Simulation summary

[r²SCAN+D3(BJ)] Ge2SSeTe2 (#156): cell volume per atom = 24.5 Å^3/atom
[GAM] Li4HgP2 (#166): average electronic part of the relative permittivity = 6.017, static refractive index n(0) averaged over directions = 2.453
[DFT (PBEsol)] RhPt2Sn (#123), under uniaxial strain of +2.4% in the [110] direction, other dimensions fixed: mean density of states in a window of roughly ±0.2 eV centred on EF = 0.651 states/eV per atom, mean Fermi velocity ⟨vF⟩ = 2.911 10⁵ m/s, strain energy per atom = 10.02 meV atom⁻¹, axial stress under uniaxial loading (tensile positive) = 7.990 GPa
[DFT (r2SCAN)] AgZn2I5 (P1), at 3 GPa: static εr = 8.6
[DFT-LDA] BaZnBiH (#156): cell volume per atom = 22.8 Å^3/atom
[DFT (r2SCAN)] GaAlPSb (#25): cell volume per atom = 24.5 Å^3/atom
[r²SCAN+D3(BJ)] Sn2PtS4Se2 (#12), ε_biax = -1% in the (100) plane: longest S–neighbour distance in the first coordination sphere = 2.584 Å, strain along the (100) plane normal = 1.363 %
[DFT (r2SCAN)] GeS2 (germanium disulfide) (#33), with the lattice vectors of SiS2: static εr = 8.7
[DFT (PBEsol)] TaNbSi4 (#8): mean density of states in a window of roughly ±0.2 eV centred on EF = 0.521 states/eV per atom, Drude plasma energy ħω_p averaged over directions = 4.427 eV, orientationally averaged ρλ figure of merit = 12.61 10⁻¹⁶ Ω m²
[hybrid DFT (HSE06)] MgRh2Si (#123): mean density of states in a window of roughly ±0.2 eV centred on EF = 0.295 states/eV per atom, mean Fermi velocity ⟨vF⟩ = 5.641 10⁵ m/s
[evGW0@r²SCAN] AgZnInSe3 (Cm): theoretical E_gap = 0.79 eV
[evGW@r²SCAN] KN3 (R-3m) (remark: doubtful: differences from other cells or methods may come from unequal k-meshes, smearings or other settings): theoretical E_gap = 7.76 eV
[DFT (r2SCAN)] BaHfAs2O8 (#12), 8 GPa: cell volume per atom = 13.7 Å^3/atom
[DFT (PBEsol)] Be4Si3CN8 (#5), -2.4% axial strain in the [001] direction: theoretical E_gap = 3.51 eV
[PET-MAD-S 1.6 (machine-learned potential)] RbNa2BiBr6 (R3): cell volume per atom = 34.6 Å^3/atom
[DFT (r2SCAN)] MgHgS2 (#160), 1 GPa: cell volume per atom = 23.9 Å^3/atom
[PET-OMat-S (machine-learned potential)] BaSr3S4 (#123): softest optical mode frequency at q = 0 (negative if unstable) = 53.42 1/cm, mean κ_lat (T = 300 K) = 4.831 W/m·K, κL (⊥ c, 300 K) = 5.010 W/m·K, c-axis lattice thermal conductivity at 300 K = 4.471 W/m·K, directionally averaged lattice thermal conductivity at 300 K without isotope scattering = 4.851 W/m·K
[HSEsol] AgTi5 (#187): mean density of states in a window of roughly ±0.2 eV centred on EF = 0.692 states/eV per atom
[DFT (r2SCAN)] MgFeNi2C (P4/mmm), -1.5% uniaxial strain along [100], other dimensions held (remark: doubtful): strain energy per atom = 2.498 meV atom⁻¹, axial stress under uniaxial loading (tensile positive) = -5.045 GPa
[PBEsol+SOC] Ir4Co (#87): mean density of states in a window of roughly ±0.4 eV centred on EF = 1.146 states/eV per atom, largest local spin magnetic moment μ_spin = 1.254 μB, maximum on-site orbital magnetic moment (absolute value) = 0.058 μB
[Hartree-Fock+SOC] Mg5Se3Te2 (R3m): cell volume per atom = 30.6 Å^3/atom
[r²SCAN+D3(BJ)] LaYGaZn (F-43m), on the lattice of LaYGaAl: theoretical E_gap = 0.00 eV
[PET-MAD-S 1.6 (machine-learned potential)] TaNi5 (#216), under uniaxial strain of +2.4% in the [111] direction, other dimensions fixed: strain energy per atom = 7.753 meV atom⁻¹, axial stress under uniaxial loading (tensile positive) = 8.707 GPa
[MACE-MPA-0 (machine-learned potential)] La6MnZnN2 (#139), ε_biax = +2.4% in the (110) plane (remark: without LO-TO splitting): highest Γ-point phonon frequency = 247 1/cm
[hybrid DFT (HSE06)] Ga2PAs (#166): theoretical direct band gap = 1.732 eV [experiment: GaP0.5As0.5 (alloy, F-43m): smallest direct gap 2.04 eV (polycrystal, 1e+17 carriers per cm³, 300 K, electroreflectance)]
[rVV10] Hf3Pt2SSe9 (#156), under uniaxial strain of +1% in the [1-100] direction, other dimensions fixed: softest optical mode frequency at q = 0 (negative if unstable) = 12.31 1/cm
[mTASK] TiSSe (#31), with the lattice vectors of SnSSe: theoretical E_gap = 0.99 eV
[hybrid DFT (HSE06)] PtPdSi (#129): enthalpy of formation = -0.77 eV per atom
[DFT (PBEsol)] InSnSb (P3m1): mean density of states in a window of roughly ±0.4 eV centred on EF = 0.383 states/eV per atom
[hybrid DFT (HSE06)] Ga2Al3P2Sb3 (#160) (remark: without LO-TO splitting): highest Γ-point phonon frequency = 391 1/cm
[DFT (PBEsol)] K2MgGeO4 (#82): orientationally averaged effective hole mass (harmonic average) = 3.675 m_0, shear modulus (VRH average) = 24.87 GPa, modulus of elasticity (Hill average) = 65.16 GPa, C11 = 127.6 GPa, C12 = 31.41 GPa
[HSE12s] WSi3C4 (Amm2), -4.5% biaxial strain in the (001) plane, other dimensions held: theoretical E_gap = 0.00 eV